formula & symmetry & system & theory & remark & result \\
\hline
amorphous SiO$_{2}$ with 4.1 OH groups/nm² & - & C atom (bonded to 3 H and C; C-C 1.53 Å; one of 2 alike) of intact adsorbed Hf(NEtMe)4, adsorbate coverage of 0.69 per nm² & r2SCAN ΔSCF on r2SCAN+rVV10 geometries & not checked against measurements; one small patch, and a learned potential made the glass; the surface is metastable, as it has a lower form; at best metastable, as a reacted form is lower & C 1s XPS chemical shift with respect to C bonded to 3 H and one C in gaseous tetrakis(ethylmethylamido)hafnium 0.30 eV; initial-state part of the C 1s shift (relative to C bonded to 3 H and C in gaseous Hf(NEtMe)4) 1.01 eV; final-state (screening) part of the C 1s shift (relative to C bonded to 3 H and C in gaseous Hf(NEtMe)4) -0.71 eV \\
clean Rh(111) surface & - & C atom (bonded to H and 2 C, and to Rh of the surface; C-C 1.47 to 1.50 Å, C-surface Rh 2.09 Å) of intact adsorbed Ru(EtCp)2, adsorbate coverage of 1.01 per nm² & PBEsol ΔSCF on r2SCAN+rVV10 geometries & not checked against measurements; partly dissociated, with a bond stretched by over 18% & C 1s binding energy shift relative to C bonded to H, 2 C and Ru in gas-phase Ru(EtCp)2 (1.43, 1.43 and 2.18 Å from its heavy neighbors), with the adsorbate-free surface's work function added -0.84 eV \\
4H-SiC & P63mc & interstitial O, 4H polytype, charge -2, atom: C with 4 Si at 1.82 to 1.95 Å and 1 O at 2.31 Å, 2.3 Å from the defect & PBEsol ΔSCF on r2SCAN geometries & such values missed their lab check & ΔE$_{B}$(C 1s) relative to the same site in the perfect lattice -1.34 eV; C 1s core-level shift with respect to the site-averaged pristine bulk value -1.32 eV \\
amorphous Al2O3 with 7.2 OH per nm² & - & C atom (in C3H7Cl2Si; bonded to 2 H and 2 C) of reacted Si(nPr)Cl3 (split into C3H7Cl2Si (on O) and Cl (with no bond to the surface)), coverage 0.90 per nm² & PBEsol ΔSCF on r2SCAN+rVV10 geometries & not checked against measurements; one small patch, and a learned potential made the glass; the surface is metastable, as it has a lower form; other products may be lower & core-level C 1s binding-energy shift (relative to C bonded to 2 H and 2 C in gaseous Si(nPr)Cl3) -0.99 eV \\
OH-covered β-Ga$_{2}$O$_{3}$(010) (terminal hydroxyl density 5.8 nm⁻², bridging hydroxyl density 5.8 nm⁻²) & - & C atom (in C3H9Si; bonded to 3 H and Si; one of 3 alike) of the adsorbed product of the step O-H* + SiMe3(NMe2) → O-SiMe3* + HNMe2, adsorbate coverage of 0.73 per nm² & PBEsol ΔSCF on r2SCAN+rVV10 geometries & not checked against measurements; the product may have lower forms & ΔE$_{B}$(C 1s) relative to C bound to one Si and 3 H in gaseous (CH3)3SiN(CH3)2 -0.91 eV \\
CoSi$_{2}$(111) (bare, Si-Co-Si termination) & - & C atom (bonded to H, 2 C and Hf; one of 5 alike) of intact adsorbed HfCp(NMe2)3, adsorbate coverage of 0.91 per nm² & r2SCAN ΔSCF on r2SCAN+rVV10 geometries & not checked against measurements; the hole is probably overscreened in this small cell; a charge-transfer final state, so the main line may lie higher & core-level C 1s binding-energy shift (relative to C bonded to H, 2 C and Hf in gaseous HfCp(NMe2)3, after adding the adsorbate-free surface's work function) 0.54 eV; final-state (screening) part of the C 1s shift (relative to C bonded to H, 2 C and Hf in gaseous HfCp(NMe2)3, after adding the adsorbate-free surface's work function) -1.61 eV \\
surface-hydroxylated m-HfO$_{2}$($\bar{1}$11) (2.3 OH_t and 2.3 OH_br per nm²) & - & C atom (in C2H5Zn; bonded to 3 H and C) of the adsorbed product of the step O-H* + ZnEt2 → O-ZnEt* + C2H6, adsorbate coverage of 0.76 per nm² & HSE06 ΔSCF on r2SCAN+rVV10 geometries & not checked against measurements; the product may have lower forms & core-level C 1s binding-energy shift (relative to C bonded to 3 H and C in gaseous ZnEt2) -0.91 eV \\
clean AlN(10$\bar{1}$0) & - & C atom (in C5H7O2; bonded to H and 2 C) of reacted acetylacetone (enol) (split into C5H7O2 (on Al and N) and H (on N)), adsorbate coverage of 1.08 per nm² & HSE06 ΔSCF on r2SCAN+rVV10 geometries & not checked against measurements; other products may be lower & C 1s BE shift (ref. C bound to H and 2 C in Hacac vapor) -2.01 eV \\
bare Ir(111) & - & C atom (bonded to H and C, and to 2 Ir of the surface; one of 2 alike) of intact adsorbed C2H2, coverage 0.98 per nm² & r2SCAN ΔSCF on r2SCAN+rVV10 geometries & not checked against measurements & C 1s CLS (ref. C bonded to H and C in gaseous C$_{2}$H$_{2}$, work function of the adsorbate-free surface added) -2.12 eV; initial-state part of the C 1s shift (relative to C bonded to H and C in gaseous C2H2, after adding the adsorbate-free surface's work function) 2.17 eV; final-state (screening) part of the C 1s shift (relative to C bonded to H and C in gaseous C2H2, after adding the adsorbate-free surface's work function) -4.29 eV \\
C-type (bixbyite) In$_{2}$O$_{3}$(111) without adsorbates & - & C atom (in C3H9Si; bonded to 3 H and Si; C-Si 1.88 Å) of the adsorbed product of the step SiMe3(NMe2) → SiMe3* + NMe2*, adsorbate coverage of 0.56 per nm² & r2SCAN ΔSCF on r2SCAN+rVV10 geometries & not checked against measurements; the product may have lower forms & ΔE$_{B}$(C 1s) relative to C bound to one Si and 3 H in gaseous (CH3)3SiN(CH3)2 -0.15 eV; initial-state contribution to the C 1s core-level shift relative to C bonded to 3 H and Si in gas-phase SiMe3(NMe2) 0.94 eV; C 1s binding energy shift due to final-state screening (reference: carbon attached to 3 H and one Si in an isolated SiMe3(NMe2) molecule) -1.09 eV \\
clean Ru(0001) surface & - & C atom (bonded to 3 H and C; one of 4 alike) of intact adsorbed SiH3(NiPr2), adsorbate coverage of 0.99 per nm² & PBEsol ΔSCF on r2SCAN+rVV10 geometries & not checked against measurements; at best metastable, as a reacted form is lower & C 1s core-level shift relative to C bonded to 3 H and one C in gas-phase SiH$_{3}$(NiPr$_{2}$) after adding the work function of the adsorbate-free surface -1.13 eV \\
Mo(110)-(2×1) with 0.5 ML of O in threefold hollow sites & - & C atom (in C8H8O2Ru; bonded to O and Ru) of reacted tricarbonyl(1,3-cyclohexadiene)ruthenium (split into C8H8O2Ru (on Mo and O) and CO (on Mo)), adsorbate coverage of 0.89 per nm² & RPBE ΔSCF on r2SCAN+rVV10 geometries & not checked against measurements; other products may be lower & core-level C 1s binding-energy shift (relative to C bonded to O and Ru in gaseous Ru(chd)(CO)3, after adding the adsorbate-free surface's work function) -2.14 eV \\
amorphous Si$_{3}$N$_{4}$ (NH$_{2}$: 4.3 nm⁻², NH: 4.3 nm⁻²) & - & C atom (in C7H6O; bonded to 3 C) of reacted benzaldehyde (inserted into a surface Si-N bond), adsorbate coverage of 0.86 per nm² & r2SCAN ΔSCF on r2SCAN+rVV10 geometries & not checked against measurements; one small patch, and a learned potential made the glass; the surface is metastable, as it has a lower form; other products may be lower & core-level C 1s binding-energy shift (relative to C bonded to 3 C in gaseous benzaldehyde) -1.23 eV; initial-state part of the C 1s shift (relative to C bonded to 3 C in gaseous benzaldehyde) -0.07 eV; final-state (screening) part of the C 1s shift (relative to C bonded to 3 C in gaseous benzaldehyde) -1.16 eV \\
diamond-cubic Ge & Fd-3m & interstitial C, at the measured lattice, charge 0, atom: C with 3 Ge at 1.85 to 1.92 Å, part of the defect & r2SCAN ΔSCF & such values missed their lab check; the ground state's spin is unsure; one k-point can split like atoms by about 0.3 eV & C 1s XPS chemical shift vs. C on the Ge site (q = 0) -2.13 eV; initial-state contribution to the C 1s core-level shift relative to substitutional C on the Ge site in charge state 0 -2.18 eV; final-state component of the C 1s CLS (vs. C_Ge with q = 0) 0.05 eV \\
bare W(110) & - & C atom (in C2H5; bonded to 3 H and C, and to W of the surface) of reacted GaEt3 (split into C4H10Ga (on W) and C2H5 (on W)), coverage 0.88 per nm² & PBEsol ΔSCF on r2SCAN+rVV10 geometries & not checked against measurements; other products may be lower & C 1s binding energy shift relative to C bonded to 3 H and C in gas-phase triethylgallium, after adding the work function of the adsorbate-free surface -0.14 eV \\
clean c-TaN(100) with a distorted structure & - & C atom (bonded to 3 H and Al) of intact adsorbed AlMe3, adsorbate coverage of 0.65 per nm² & r2SCAN ΔSCF on r2SCAN+rVV10 geometries & not checked against measurements; the thin slab distorts; the surface is metastable, as it has a lower form; the slab is probably too thin, so it may be 0.4 eV off & vacuum-referenced C 1s BE shift (adsorbate-free substrate's work function added) from the vapor-phase AlMe3 value for C with bonds to 3 H and Al -1.86 eV; initial-state part of the C 1s shift (relative to C bonded to 3 H and Al in gaseous AlMe3, after adding the adsorbate-free surface's work function) 0.28 eV; final-state (screening) part of the C 1s shift (relative to C bonded to 3 H and Al in gaseous AlMe3, after adding the adsorbate-free surface's work function) -2.14 eV \\
bare Si0.5Ge0.5(100), with buckled dimers (p(2×2)) & - & C atom (bonded to 2 O and C) of intact adsorbed acetic acid, coverage 0.82 per nm² & HSE06 ΔSCF on r2SCAN+rVV10 geometries & not checked against measurements; one random arrangement of the alloy; less sure, as electrons probably drifted into a level that the hole pulls down & C 1s CLS vs. the C site with 2 O and one C as bonded neighbors in gas-phase AcOH -1.59 eV \\
bare Si(100) p(2×2) surface with tilted dimers & - & C atom (in C2H6N; bonded to 3 H and N; one of 2 alike) of the adsorbed product of the step SiMe3(NMe2) → SiMe3* + NMe2*, adsorbate coverage of 0.85 per nm² & HSE06 ΔSCF on r2SCAN+rVV10 geometries & not checked against measurements; the product may have lower forms & ΔE$_{B}$(C 1s) relative to C bound to one N and 3 H in gaseous (CH3)3SiN(CH3)2 -0.95 eV \\
hydroxylated bixbyite Y$_{2}$O$_{3}$(111) surface with 3.1 bridging OH groups per nm² & - & C atom (in C2H5S; bonded to 3 H and C) of the adsorbed product of the step OH* + EtSH → SEt* + H2O, adsorbate coverage of 0.52 per nm² & r2SCAN ΔSCF on r2SCAN+rVV10 geometries & not checked against measurements; the product may have lower forms & ΔE$_{B}$(C 1s) relative to C bonded to 3 H and C in C2H5SH(g) -1.50 eV; initial-state part of the C 1s shift (relative to C bonded to 3 H and C in gaseous EtSH) -0.43 eV; final-state (screening) part of the C 1s shift (relative to C bonded to 3 H and C in gaseous EtSH) -1.07 eV \\
2H-WS$_{2}$ & P6$_{3}$/mmc, No. 194 & C$_{S}$-H$_{i}$ associate, 2H polytype, at the measured lattice, charge -1, atom: C with 1 H at 1.09 Å and 3 W at 2.11 Å, part of the defect & PBEsol ΔSCF on r2SCAN geometries & such values missed their lab check & C 1s XPS chemical shift vs. C on the S site (q = -2) 1.05 eV \\
clean TiN(100) & - & C atom (in C8H10O2Ru; bonded to 3 C and Ru; one of 2 alike) of the adsorbed product of the step Ru(dmbd)(CO)3 → Ru(dmbd)(CO)2* + CO* (dmbd = 2,3-dimethylbutadiene), adsorbate coverage of 0.86 per nm² & r2SCAN ΔSCF on r2SCAN+rVV10 geometries & not checked against measurements; the product may have lower forms; a charge-transfer final state, so the main line may lie higher & core-level C 1s binding-energy shift (relative to C bonded to 3 C and Ru in gaseous Ru(dmbd)(CO)3, after adding the adsorbate-free surface's work function) -3.24 eV; final-state (screening) part of the C 1s shift (relative to C bonded to 3 C and Ru in gaseous Ru(dmbd)(CO)3, after adding the adsorbate-free surface's work function) -1.71 eV \\
clean RuAl(110) & - & C atom (in CH3; bonded to 3 H, and to Al and 2 Ru of the surface; one of 2 alike) of reacted InMe3 (split into CH3In (on Al and Ru) and 2 × CH3 (on Al and Ru)), adsorbate coverage of 1.00 per nm² & PBEsol ΔSCF on r2SCAN+rVV10 geometries & not checked against measurements; other products may be lower & shift in carbon 1s binding energy from that of carbon bonded to 3 H and In in trimethylindium vapour, on adding the work function of the surface without the adsorbate -0.35 eV \\
TiO$_{2}$(001) (anatase, hydroxylated, terminal OH at 4.7 nm⁻²) & - & C atom (in C6H15O3Ti; bonded to 3 H and C; one of 4 alike) of the adsorbed product of the step O-Ti(OiPr)3* + H2O → O-Ti(OH)(OiPr)2* + iPrOH (earlier: Ti(OiPr)4 binds at O-H and loses OiPr as iPrOH), adsorbate coverage of 0.78 per nm² & HSE06 ΔSCF on r2SCAN+rVV10 geometries & not checked against measurements; the real surface's full reconstruction is left out; the product may have lower forms & core-level C 1s binding-energy shift (relative to C bonded to 3 H and C in gaseous Ti(OiPr)4) -0.26 eV \\
clean Co(0001) surface & - & C atom (in C4H9S; bonded to 2 H and 2 C; one of 2 alike) of reacted BuSH (split into C4H9S (on Co) and H (on Co)), adsorbate coverage of 1.19 per nm² & RPBE ΔSCF on r2SCAN+rVV10 geometries & not checked against measurements; other products may be lower; the hole is probably overscreened in this small cell & core-level C 1s binding-energy shift (relative to C bonded to 2 H and 2 C in gaseous BuSH, 1.52 and 1.53 Å from its heavy neighbours, after adding the adsorbate-free surface's work function) -1.19 eV \\
hydroxylated w-ZnO(0001) with a bridging OH coverage of 5.6 nm⁻² & - & C atom (in C5H7O2; bonded to H and 2 C) of reacted acetylacetone (enol) (split into C5H7O2 (on Zn) and H (on O)), adsorbate coverage of 0.92 per nm² & HSE06 ΔSCF on r2SCAN+rVV10 geometries & not checked against measurements; the slab has an unscreened polarization field; other products may be lower & C 1s BE shift (ref. C bound to H and 2 C in Hacac vapor) -2.25 eV \\
bare, unpassivated (001) surface of the C54 polymorph of TiSi$_{2}$ & - & C atom (bonded to H, C and N) of intact adsorbed pyridine, adsorbate coverage of 0.64 per nm² & PBEsol ΔSCF on r2SCAN+rVV10 geometries & not checked against measurements; the thin slab distorts; the surface is metastable, as it has a lower form & core-level C 1s binding-energy shift (relative to C bonded to H, N and C in gaseous pyridine, after adding the adsorbate-free surface's work function) -2.70 eV \\
clean Cu(111) surface & - & C atom (bonded to 3 H and Si; one of 3 alike) of intact adsorbed SiMe3(NMe2), adsorbate coverage of 1.14 per nm² & PBEsol ΔSCF on r2SCAN+rVV10 geometries & not checked against measurements; the hole is probably overscreened in this small cell & C 1s binding energy plus the adsorbate-free surface's work function, minus the 1s binding energy of C bonded to 3 H and one Si in gas-phase Me3SiNMe2 -0.75 eV \\
SiO$_{2}$/4H-SiC structure with polar interfaces & - & C atom (bonded to 4 Si at 1.85 to 1.90 Å; 3.2 Å from the defect's centre; 1.4 Å into the 4H-SiC from the interface at the Si face (0001) of 4H-SiC) at Si on C's site (charge 0; 1.1 Å into the 4H-SiC from the interface at the Si face (0001) of 4H-SiC) in a stack & r2SCAN ΔSCF on HSE06 geometries & atoms' shifts narrowly missed their lab check; one small model of the interface & C 1s core-level shift relative to the same atom in the defect-free structure -0.09 eV \\
clean NiAl(110) & - & C atom (bonded to H and C, and to Al and 2 Ni of the surface; one of 2 alike) of intact adsorbed C2H2, adsorbate coverage of 1.08 per nm² & RPBE ΔSCF on r2SCAN+rVV10 geometries & not checked against measurements & C 1s CLS (ref. C bonded to H and C in gaseous C$_{2}$H$_{2}$, work function of the adsorbate-free surface added) -3.11 eV \\
clean NiSi(010) surface (indexed in Pnma with b as the shortest axis) & - & C atom (in CH3; bonded to 3 H, and to Si of the surface; 1.9 Å above the adsorbate-free surface's top heavy atom) of reacted GaMe3 (split into CH3Ga (on Ni and Si) and 2 × CH3 (on Si)), adsorbate coverage of 0.89 per nm² & PBEsol ΔSCF on r2SCAN+rVV10 geometries & not checked against measurements; the thin slab distorts; the surface is metastable, as it has a lower form; other products may be lower & C 1s core-level shift relative to C bonded to 3 H and Ga in gas-phase GaMe3, with the work function of the adsorbate-free surface added -1.38 eV \\
C & Fd$\bar{3}$m, No. 227 & N$_{C}$, charge -1, atom: C with 3 C at 1.45 to 1.46 Å, 2.2 Å from the defect & PBEsol ΔSCF on r2SCAN geometries & such values missed their lab check & ΔBE(C 1s) vs. defect-free bulk -4.69 eV \\